Task: estimate the PBEsol on r2SCAN geometries result for an added Mo atom in a-TaC (initially placed in the largest voids and relaxed, averaged over sites) (remark: the same calculation in r2SCAN missed its lab check; a learned potential made the glass; a lower path may be missing; the glass settled further at some sites; single hops understate the barrier to diffusion).
Answer: activation energy of the lowest-barrier elementary jump 1.99 eV and solution energy at the transition state of the lowest-barrier hop (bulk Mo reference) 1.07 eV

Q: What does RPBE on r2SCAN geometries give for an added Mg atom in a-TiSi (initially placed in the largest voids and relaxed, averaged over sites) (remark: the same calculation in r2SCAN missed its lab check; a learned potential made the glass; single hops understate the barrier to diffusion)?
A: The activation energy of the lowest-barrier elementary jump is 1.10 eV and the solution energy at the transition state of the lowest-barrier hop (bulk Mg reference) is 2.16 eV.

Task: estimate the r2SCAN result for an added Pd atom in a-Ta2N (initially placed in the largest voids and relaxed, averaged over sites) (remark: this method missed its lab check; a learned potential made the glass; other atoms move most in some hops; the glass settled further at some sites; single hops understate the barrier to diffusion).
Answer: activation energy of the lowest-barrier elementary jump 1.67 eV and solution energy at the transition state of the lowest-barrier hop (bulk Pd reference) 1.25 eV

Q: What does r2SCAN give for an added Sn atom in a-Ta75Si25 (initially placed in the largest voids and relaxed, averaged over sites) (remark: this method missed its lab check; a learned potential made the glass; single hops understate the barrier to diffusion)?
A: The activation energy of the lowest-barrier elementary jump is 1.47 eV and the solution energy at the transition state of the lowest-barrier hop (bulk Sn reference) is 3.55 eV.

Q: What does PBEsol on r2SCAN geometries give for an added Ir atom in a-Zr41Si11N48 (initially placed in the largest voids and relaxed, averaged over sites) (remark: the same calculation in r2SCAN missed its lab check; a learned potential made the glass; single hops understate the barrier to diffusion)?
A: The activation energy of the lowest-barrier elementary jump is 1.26 eV and the solution energy at the transition state of the lowest-barrier hop (bulk Ir reference) is 1.13 eV.

Task: estimate the r2SCAN result for an added W atom in a-W2N (initially placed in the largest voids and relaxed, averaged over sites) (remark: this method missed its lab check; a learned potential made the glass; the glass settled further at some sites; single hops understate the barrier to diffusion).
Answer: activation energy of the lowest-barrier elementary jump 1.68 eV and solution energy at the transition state of the lowest-barrier hop (bulk W reference) 2.26 eV

Q: What does PBEsol on r2SCAN geometries give for an added V atom in a-Ti42C17N41 (initially placed in the largest voids and relaxed, averaged over sites) (remark: the same calculation in r2SCAN missed its lab check; a learned potential made the glass; single hops understate the barrier to diffusion)?
A: The activation energy of the lowest-barrier elementary jump is 1.24 eV and the solution energy at the transition state of the lowest-barrier hop (bulk V reference) is 0.13 eV.

Task: estimate the r2SCAN result for an added Ag atom in a-Ru80P20 (initially placed in the largest voids and relaxed, averaged over sites) (remark: this method missed its lab check; a learned potential made the glass; single hops understate the barrier to diffusion).
Answer: activation energy of the lowest-barrier elementary jump 1.73 eV

Task: estimate the RPBE on r2SCAN geometries result for an extra Ir atom in amorphous Ta75Si25 (relaxed from the largest voids, mean over sites) (remark: the same calculation in r2SCAN missed its lab check; a learned potential made the glass; single hops understate the barrier to diffusion).
Answer: activation energy of the lowest-barrier elementary jump 1.09 eV and solution energy at the transition state of the lowest-barrier hop (bulk Ir reference) 0.91 eV

Q: What does r2SCAN give for an added Ru atom in a-W2C (initially placed in the largest voids and relaxed, averaged over sites) (remark: this method missed its lab check; a learned potential made the glass; the glass settled further at some sites; single hops understate the barrier to diffusion)?
A: The activation energy of the lowest-barrier elementary jump is 1.93 eV and the solution energy at the transition state of the lowest-barrier hop (bulk Ru reference) is 2.49 eV.

Q: What does r2SCAN give for an added Ir atom in a-Ru72B28 (initially placed in the largest voids and relaxed, averaged over sites) (remark: this method missed its lab check; a learned potential made the glass; single hops understate the barrier to diffusion)?
A: The activation energy of the lowest-barrier elementary jump is 1.91 eV.